V2O3 (Ibca)
functional: r²SCAN+U
bulk modulus B: 213 GPa
observed: V2O3 (R-3c): bulk modulus = 173.5 GPa

orthorhombic YMnAl (#74)
functional: r²SCAN+rVV10
bulk modulus B: 71 GPa